## clean Ru(0001), reaction [C4H7O2]* + Ru(tmm)(CO)3 → [C4H7O2]Ru(tmm)(CO)2* + CO (Ru(tmm)(CO)3 = tricarbonyl(trimethylenemethane)ruthenium) at a full inhibitor layer of butanoic acid (bound by nPrCOOH → C4H7O2* + ½ H2; 6.3 per nm²), 1.57 nm² supercell
r2SCAN+rVV10 results
remark: not checked against measurements; from a constrained structure, not a true saddle
E_TS relative to the separated reactants: 5.33 eV
energy barrier with respect to the adsorbed state: 5.69 eV

## bare TiN(100), reaction [C4H7O]* + Mo(PhEt)2 → [C4H7O]Mo(PhEt)* + PhEt (Mo(PhEt)2 = bis(ethylbenzene)molybdenum) at a full inhibitor layer of butanal (bound by butanal → C4H7O* + ½ H2; 5.6 per nm²), less one molecule per cell,, 1.78 nm² cell
r2SCAN+rVV10 results
remark: not checked against measurements; from a constrained structure, not a true saddle; the true top may be higher
E_TS relative to the separated reactants: 0.53 eV

## amorphous HfO2 with 6.7 OH per nm², reaction O-H* + Hf(NMe2)4 → O-Hf(NMe2)3* + HNMe2 (Hf(NMe2)4 = tetrakis(dimethylamido)hafnium) at a full inhibitor layer of isopropanol (bound by iPrOH + OH* → C3H7O* + H2O; 5.0 per nm²), less one molecule per cell,, 1.19 nm² cell
rev-vdW-DF2//r2SCAN+rVV10 results
remark: not checked against measurements; one patch of a glass that a learned potential made
E_TS relative to the separated reactants: 1.98 eV
energy barrier with respect to the adsorbed state: 2.60 eV
transition-state destabilization by the inhibitor (positive if raised), inhibited minus uninhibited surface at their respective best sites: 3.65 eV
E(adsorbed products) − E(separated reactants): 1.27 eV
net reaction energy with reactants and products at infinite separation: 1.01 eV

## clean Cu(111), reaction C4H9S* + H2 → Et2S + H* at a full inhibitor layer of diethyl sulfide (bound by Et2S → C4H9S* + ½ H2; 2.7 per nm²), 1.48 nm² supercell
r2SCAN+rVV10 results
remark: this method missed its lab check on layers' densities and losses
E_TS relative to the separated reactants: 0.47 eV
maximum barrier from a local minimum on the reaction path: 0.78 eV
E(adsorbed products) − E(separated reactants): -0.98 eV